[PBE0-D3(BJ)] gaseous Cu(hfac)(thf), hfac: hexafluoroacetylacetonato, thf: tetrahydrofuran: minimum Cu-O distance from the central atom to a ligand = 1.871 Å, longest Cu–O distance from central atom to ligand = 2.129 Å, IAO charge on the central Cu = 0.69 e, net Bader charge on the Cu center = 0.72 e
[PBE0-D3(BJ)] gaseous Cu(hfac)(PEt3), hfac: hexafluoroacetylacetonato: minimum Cu-O distance from the central atom to a ligand = 1.966 Å, longest Cu–O distance from central atom to ligand = 2.006 Å, d(Cu-P), centre to ligand = 2.136 Å, IAO charge on the central Cu = 0.60 e, net Bader charge on the Cu center = 0.53 e
[ωB97X-D3(BJ)] gaseous Cu(acac)(CNMe)⁺, doublet, cation of: (acetylacetonato)(methyl isocyanide)copper: length of the shortest bond between central Cu and ligand O = 1.804 Å, maximum centre-to-ligand Cu–O distance = 1.869 Å, Cu–C interatomic distance (central atom to ligand) = 1.975 Å, smallest C–Cu–O bond angle = 103 °, ∠(C–Cu–O)_max = 159 °, bond angle ∠(O–Cu–O) = 98 °
[ωB97X-D3(BJ)] gaseous Cu(acac)(SMe2)⁺, doublet, cation of: (acetylacetonato)(dimethyl sulfide)copper: length of the shortest bond between central Cu and ligand O = 1.817 Å, maximum centre-to-ligand Cu–O distance = 1.868 Å, internuclear separation R(Cu–S) = 2.252 Å, bond angle ∠(O–Cu–O) = 99 °, smallest O–Cu–S bond angle = 100 °, ∠(O–Cu–S)_max = 161 °
[ωB97X-D3(BJ)] gaseous CuO2⁺, quintet, rearranged, cation of: copper dioxide: d_min(Cu–O) = 2.272 Å, bond angle ∠(O–Cu–O) = 0 °
[PBE0-D3(BJ)] gaseous [Cu(OMe)]2: minimum Cu-O distance from the central atom to a ligand = 1.758 Å, longest Cu–O distance from central atom to ligand = 1.878 Å, IAO charge on the central Cu = 0.60 e, net Bader charge on the Cu center = 0.56 e, intramolecular distance between the two central atoms = 2.391 Å
[ωB97X-D3(BJ)] gaseous Cu(OH)(dmap)⁺, triplet, cation of: (1-dimethylamino-2-propoxo)(hydroxo)copper (remark: a ground state's spin is unsure; the ion is at best metastable): length of the shortest bond between central Cu and ligand O = 1.744 Å, maximum centre-to-ligand Cu–O distance = 1.953 Å, internuclear separation R(Cu–N) = 1.998 Å, smallest N–Cu–O bond angle = 86 °, ∠(N–Cu–O)_max = 124 °, bond angle ∠(O–Cu–O) = 149 °
[ωB97X-D3(BJ)] gaseous Cu(acac)(CO)⁺, doublet, cation of: (acetylacetonato)(carbonyl)copper: length of the shortest bond between central Cu and ligand O = 2.028 Å, maximum centre-to-ligand Cu–O distance = 2.035 Å, Cu–C interatomic distance (central atom to ligand) = 1.868 Å, smallest C–Cu–O bond angle = 135 °, ∠(C–Cu–O)_max = 136 °, bond angle ∠(O–Cu–O) = 89 °